ScWO4 (Cmmm) by RPA@r2SCAN → formation energy from the elements -2.77 eV per atom